First-principles data

[HSE] MnAl3Si2As3Se (space group R3m): theoretical Eg^dir = 1.58 eV, ρ = 3.60 g/cm^3, formation energy with respect to competing phases = 75 meV per atom